Within r²SCAN, monoclinic In2Sr3Si4 in #12 is found to have an absorption cross section per unit volume of a small sphere in water from 400 to 700 nm of 9.7 μm²/μm³ and an absorption cross section per unit volume of a small sphere in water from 700 to 1350 nm of 3.0 μm²/μm³.

Ca5Au2Ga in I4/mcm was studied in r²SCAN, where its shear modulus μ equals 17.3 GPa, its E-modulus equals 45.2 GPa, its ν equals 0.30, its mass per unit volume equals 4.88 g/cm3, its bulk modulus (K) equals 38.2 GPa and its elastic anisotropy index Aᵁ equals 0.34.

Mg5Pd6Si in Cmmm was studied in r²SCAN, where its average Bader charge of Mg equals 1.59 e, its average Bader charge of Pd equals -1.38 e and its average Bader charge of Si equals 0.36 e.

trigonal Al12Cu7La2 in #147 was studied in r²SCAN (remark: metallic, and in good metals electrons carry most of the heat), where its B/G ratio equals 2.47, its longitudinal sound velocity equals 5.49 km s⁻¹, its shear wave velocity equals 2.82 km s⁻¹, its average speed of sound equals 3.15 km s⁻¹, its Debye temp. equals 368 K and its lower limit of lattice thermal conductivity equals 0.95 W/(m·K).

CsEuI3 in P4/mbm was studied in r2SCAN+rVV10, where its ΔHf equals -1.83 eV/atom.

tetragonal CuVTi2N in #123 was studied in r²SCAN, where its resistivity–mean free path product along the worst axis equals 18.4 ×10⁻¹⁶ Ω m².

Within r2SCAN+rVV10, tetragonal CuLa3N in #127 is found to have a reflectance at 450 nm of 41 %, a reflectance at 550 nm of 49 %, a reflectance at 633 nm of 55 % and a reflectance at 650 nm of 56 %.

Within r2SCAN+rVV10 shifted to the HSE06 gap, triclinic C7H6N6O6 in #2 is found to have a direct-transition absorption onset at α = 1 × 10⁴ cm⁻¹ of 2.77 eV, a computed energy difference ΔE (absorption onset minus band gap) of 0.06 eV, a direct-transition absorption onset at α = 10 × 10⁴ cm⁻¹ of 2.90 eV, a 589 nm absorption coefficient due to k-conserving transitions of 0.00 per μm and a η_max of an ideal 0.5 μm thick solar cell (direct transitions only) of 7.3 %.

cubic InZnIrRh in #216 was studied in r²SCAN, where its imaginary part of the interband dielectric function at 3 eV equals 11 and its imaginary part of the interband dielectric function at 5 eV equals 4.2.

tetragonal SnAgPt6 in #123 was studied in r²SCAN, where its bare intraband plasma frequency ħω_p equals 5.22 eV, its lowest plasmon frequency equals 23.51 eV, its Q_LSP (−ε′/ε″) at 633 nm equals 0.35, its solar-weighted absorptance of an optically thick sample equals 33 %, its visible light transmittance of a 10 nm film equals 18 % and its hyperbolic window width equals 0.00 eV.

orthorhombic In2YCa2 in #62 was studied in r²SCAN, where its ΔHf equals -0.50 eV/atom.

SrPdGe3 in I4mm was studied in r²SCAN, where its B0 equals 80 GPa.

tetragonal Zn5Ag4Nb in #123 was studied in r²SCAN, where its average Bader volume per Nb atom equals 16.6 Å³, its average Bader volume per Ag atom equals 17.5 Å³ and its average Bader volume per Zn atom equals 13.8 Å³.

Within r²SCAN, tetragonal ZnSrBa in #107 is found to have a bare intraband plasma frequency ħω_p of 3.18 eV, a lowest principal unscreened plasma frequency of 2.92 eV, a lowest plasmon frequency of 8.23 eV, a Q_LSP (−ε′/ε″) at 633 nm of 0.74, a solar-weighted absorptance of an optically thick sample of 40 % and a visible light transmittance of a 10 nm film of 48 %.

rhombohedral ScCd3Rb2F12 in #166 was studied in r²SCAN, where its ΔHf equals -2.82 eV/atom.

Within HSE, tetragonal SnRuY2 in #123 is found to have a computed electronic band gap of 0.00 eV.

Within r²SCAN, Th3P4-type U3As4 in I-43d is found to have a plasma energy ħω_p of 1.00 eV, a Fermi-surface rms average of vF of 1.46 ×10⁵ m/s, a ρ0 × λ of 74.8 ×10⁻¹⁶ Ω m² and a degree of spin polarization of the current of 100 %.

tetragonal SnCd2S4 in #82 was studied in r2SCAN+rVV10, where its number of electrons in occupied 4d states per Cd atom equals 10, its band center ε_4d − E_VBM of occupied Cd states equals -7.55 eV, its number of electrons in occupied 5s states per Sn atom equals 1.2, its band center ε_5s − E_VBM of occupied Sn states equals -8.19 eV, its number of electrons in occupied 5p states per Sn atom equals 2.0 and its number of electrons in occupied 3p states per S atom equals 4.9.

orthorhombic Ga5Rh6Ge in #65 was studied in r²SCAN, where its ΔHf equals -0.65 eV/atom.

hexagonal Fe3Ta2Si in #194 was studied in HSE, where its computed electronic band gap equals 0.00 eV.

orthorhombic Pt5Ni2Si in #55 was studied in r²SCAN, where its net magnetization equals 0.00 μB per atom.

Within r²SCAN, monoclinic Zn3Cu5La14Sr2O32 in #6 is found to have a μ0M of 0.028 T and a spin polarization at the Fermi level of -52 %.

Rb2RhU3O12 in R-3m was studied in r²SCAN, where its electron effective mass mn* (density of states) equals 9.9 m_0, its NC (300 K) equals 7.8e+20 per cm³, its energy offset of the next same-spin conduction band equals 1.04 eV, its effective mass of holes equals 4.0 m_0, its hole DOS effective mass equals 5.7 m_0 and its NV (300 K) equals 3.4e+20 per cm³.

Within r2SCAN+U+rVV10, orthorhombic MnSr3Br8 in #21 is found to have a ΔHf of -2.05 eV/atom.